Calculated properties

La2O (P4/mmm), (110) surface, 10.2 Å film
functional: BEEF-vdW
remark: doubtful: it includes the strain energy of another functional's geometry
surface energy σ: 0.7 J m⁻²

AuBi (Fm-3m), (110) surface plane, 14.4 Å film
functional: r2SCAN
E_vac − E_F: 4.5 eV

Ni7PtSi4 (I-42m)
functional: r2SCAN
bulk modulus K: 189 GPa

ordered Sn0.5Ge0.5S0.75Se1.25 (P3m1), Bi_Sn (next to 6 Se), 1 in 6
functional: rev-vdW-DF2
calculated highest occupied to lowest unoccupied eigenvalue gap: 0.000 eV

Nb4Ru5Ni (C2/m), (110) surface plane, 8.0 Å film
functional: SG4
density of states N(E) averaged over approximately E_F ± 0.2 eV: 0.876 states/eV per atom

HfV2MoO10 (Pmn21), Ti substituting for V (site 2 of 2), 1 in 4
functional: PBEsol+U
remark: doubtful
total spin moment per cell: 0.996 Bohr magnetons

LaAuO3 (P21/m), Mg_Au, 1 in 6
functional: PBEsol
substitution energy E_sub: -3.1 eV

TiRh2Si (I4/mmm), neutral Ti_Si, 32-atom cell, from the pure elements
functional: r2SCAN
formation energy E_f: 0.8 eV

Cd5ZnS4Se2 (P1), Br substituting for S (site 1 of 4), 1 in 8
functional: PBEsol
substitution energy E_sub: 0.9 eV

ordered Li2BaAs1.5P0.5 (Amm2)
functional: PET-OMAD-S (machine-learned potential)
volume per atom: 21 Å^3/atom

NaYTl2Cl6 (R-3), (11-20) surface plane, 3.8 Å film
functional: PBEsol
calculated min. direct gap: 2.911 eV

ordered Cd0.375Zn0.625Te (Pmm2), Bi_Te (site 5 of 6), 1 in 16
functional: r2SCAN
lattice parameter along the a axis: 4.374 Å
lattice constant b: 8.957 Å
lattice parameter c: 12.70 Å
average distance from the impurity site to the 4 nearest atoms: 2.756 Å
lattice volume change on a per-atom basis: 0.238 %